First-principles data

Hf5Sn3Se (P63/mcm) by r²SCAN → DOS at EF 0.32 per eV per atom
ScAlGe2 (I4/mmm) by r²SCAN → bulk resistivity times mean free path along the axis where the product is largest 21.0 ×10⁻¹⁶ Ω m²